wurtzite AlN with 12.5% Mg and 12.5% Si on the cation sublattice, no applied stress, one quasirandom Al36Mg6Si6N48 supercell, lowest-energy route found for polarity inversion of 48 f.u., path unconstrained by r²SCAN+rVV10 -> volume per cation site at the transition state 21.28 Å^3, (c/a)_TS 1.621, computed energy band gap (at the transition state) 3.42 eV
La-doped wurtzite Al0.75Sc0.25N with La on 8.33% of cation sites, (0001) film, ε_xx = ε_yy = -2%, single SQS cell (Al32Sc12La4N48), lowest unconstrained switching pathway found, 48 f.u. switched by r²SCAN+rVV10 -> volume per cation site at the transition state 23.72 Å^3, (c/a)_TS 1.632, computed energy band gap (at the transition state) 2.91 eV